DFT (r2SCAN) predicts that NbTi2O6 [P42/mnm, #136] has an rms Fermi velocity of 2.96 10⁵ m/s, an ω_p (E ∥ a) of 2.52 eV, a plasma energy along the b direction of 2.52 eV and a c-axis plasma frequency of 2.81 eV.
DFT (r2SCAN) predicts that BaAuZn [P63/mmc] has an rms Fermi velocity of 6.26 10⁵ m/s, an ω_p (E ∥ a) of 5.14 eV, a plasma energy along the b direction of 5.14 eV and a c-axis plasma frequency of 4.14 eV.